DFT results

Q: What does rev-vdW-DF2 give for the SiH₃SiHSiH₃–H bond-breaking step Si₃H₈* → SiH₃SiHSiH₃* + H* on Si-terminated TaSi₂(101̄2) with 3.9 N(CH₃)₂ nm⁻² preadsorbed (periodic surface cell of 1.53 square nanometres) (remark: this method missed its lab check on clean surfaces' barriers; the saddle has no imaginary mode on a rigid slab; the layer rearranges into a higher form than its reference, and a lower one may exist; the saddle is mainly another motion than the bond's breaking)?
A: The transition-state level on the energy profile, with the gas-phase reactant as zero is 0.34 eV.

Task: estimate the HSE06 on r²SCAN geometries result for an O atom (bonded to 2 Ga and 1 Zn; to 2 Ga and 2 Zn without the defect; 2.52 Å from the defect) at interstitial H (charge -1; as H on metal; nearest metals Ga at 1.6 Å, Zn at 1.8 Å, Ga at 3.0 Å, Ga at 3.1 Å and Ga at 3.2 Å) in amorphous Ga-Zn oxide (Ga:Zn = 2:1) (remark: such values missed their lab check; a learned potential made the glass; usually not the lowest form at this charge; includes a lasting rearrangement of the glass).
Answer: electric quadrupole coupling constant C_Q of the O-17 nucleus 3.66 MHz